DFT results

With PBEsol + dilute-defect thermodynamics, we obtain for an aluminum-on-zirconium antisite defect (Al(Zr)) in ZrAl (Cmcm, No. 63) (remark: not checked against measurements) an effective formation energy at low temperature (stoichiometric crystal) of 1.14 eV.
Calculations on the hydrogen–manganese neutral-atom pair in isolation (lowest electronic state found, positive when Mn carries the partial positive charge) with scalar-relativistic r2SCAN yield a dipole moment (0.25 Å apart) of 0.73 D, a dipole moment (0.3 Å apart) of 0.81 D, a dipole moment (0.35 Å apart) of 0.89 D, a dipole moment (0.4 Å apart) of 0.98 D, a dipole moment (0.45 Å apart) of 1.07 D and a dipole moment (0.5 Å apart) of 1.16 D.
With DD-RSH-CAM, we obtain for fluorine in an interstitial position (Fᵢ) in Ge₄Se₃S (P1̄, No. 2) (atomically ordered alloy) a distance from the F atom to its nearest neighbour, Ge (charge +1) of 1.72 Å and a distance from the F atom to its nearest neighbour, Ge (charge -1) of 2.17 Å.
With DD-RSH-CAM, we obtain for substitutional aluminum on the lithium site (Al(Li)) in trigonal LiNbO₃ a transition level above valence band (+2/+1) of 5.17 eV and a transition level below conduction band (+2/+1) of 1.13 eV.
Calculations on the initial uptake of Mo(CO)6 after the inhibitor benzaldehyde (100 Pa; a full layer wherever it stays) on bare W(110) versus amorphous Si3N4 with 4.3 NH2 and 4.3 NH per nm² (precursor at 10 Pa) with transition-state theory on rev-vdW-DF2//r2SCAN+rVV10 (no better than guessing on published processes) (remark: this method missed its lab check on sticking probabilities; first steps on ideal surfaces, not a film's selectivity; one patch of a glass that a learned potential made; the slab has a lower form; this approach missed its lab check on selectivity; uptake on W(110) is rough) yield a log10 of the uptake rate on W(110) over that on Si3N4 (150 °C) of 2.8, a log10 of the uptake rate on W(110) over that on Si3N4 (250 °C) of 1.8 and a log10 of the uptake rate on W(110) over that on Si3N4 (350 °C) of 1.0.
Calculations on substitutional copper on the hafnium site (Cu(Hf)) in monoclinic HfO₂ (charge +1, spin 1, about C1 symmetry, nucleus: O with 3 Hf at 2.03 to 2.17 Å, 2.82 Å from the atom with the most spin) with HSE06 hybrid DFT (remark: a lower, rearranged state exists; the ground state is unsure) yield an isotropic ¹⁷O hyperfine coupling a of -2.56 MHz, an axial ¹⁷O hyperfine coupling b (A∥ = a + 2b) of -2.50 MHz, a quadrupole coupling eQVzz/h of ¹⁷O of 1.74 MHz, a field-gradient asymmetry η of 0.68, a net spin on the atom (in its Voronoi cell) of 0.026 electrons and a net s spin on the atom (in its PAW sphere) of 0.001 electrons.
With a collision-limit estimate on ωB97M(2)//PBE0-D3(BJ), we obtain for the gas-phase reaction Mo(NtBu)2(OtBu)2 → Mo(NtBu)2(OtBu) + OtBu (remark: not checked against measurements) a log10 of an upper bound on the high-pressure rate constant in s⁻¹ (200 °C) of -22.5, a log10 of an upper bound on the high-pressure rate constant in s⁻¹ (300 °C) of -14.7 and a log10 of an upper bound on the high-pressure rate constant in s⁻¹ (400 °C) of -9.3.
Calculations on iPrOH adsorbed on bare TiN(100) (molecular adsorbate, areal density 0.86 nm⁻²) with r2SCAN+rVV10 yield a shortest bond from adsorbate O to surface Ti of 2.28 Å, a shortest hydrogen bond (O-H···N, from the adsorbate's H to the acceptor) of 2.20 Å, a largest change in C-O bond length on adsorption of 0.018 Å and a largest change in O-H bond length on adsorption of 0.012 Å.
Calculations on the reaction O-Hf(NEtMe)3* + H2O → O-Hf(NEtMe)2(OH)* + HNEtMe (co-reactant's ligand exchange; following O-H* + Hf(NEtMe)4 → O-Hf(NEtMe)3* + HNEtMe; the grafted Hf is bonded to two O and one OH of the surface) on hydroxylated monoclinic ZrO2(001), with 7.5 bridging OH per nm² (1.07 nm² cell) with r2SCAN+rVV10 yield a zero-point correction to the activation barrier (from the adsorbed state) of -0.03 eV, a zero-point correction to the transition-state energy (relative to the separated reactants) of 0.08 eV, a zero-point correction to the adsorption energy before reaction of 0.11 eV and a zero-point correction to the reaction energy (from the separated reactants to the separated products) of 0.08 eV.
With RPBE//r2SCAN+rVV10, we obtain for the reaction O(surface) + F2(g) → 2 F(surface) + 1/2 O2(g) on rearranged form of fluorinated wurtzite ZnO(10-10), with F, after replacing 2.2 O per nm² by 2 F each (1.34 nm² cell) (remark: not checked against measurements; a rebuilt layer, which a real surface needn't reach) a mean reaction energy (from zero up to this coverage) of -3.87 eV.
With DD-RSH-CAM, we obtain for substitutional yttrium on the silicon site (Y(Si)) in zinc-blende GeSi (F4̄3m, No. 216) (remark: this method missed its lab check) a highest stable charge of 1 e and a lowest stable charge of -1 e.
With ωB97X-D3(BJ), we obtain for an intermediate in the gas-phase ligand metathesis Al(C₂H₅)₃ + AlH₃ → AlH(C₂H₅)₂ + AlH₂(C₂H₅) (singlet, both breaking and forming bonds present) an entropy at 298 K and 1 bar relative to the separated reactants of -164.2 J/(mol K), a Al-Al distance (additional bond between the two reactants) of 2.57 Å, a Al-Al Mayer bond order (additional bond between the two reactants) of 0.28 and a total Hirshfeld charge on the first reactant's atoms of 0.08 e.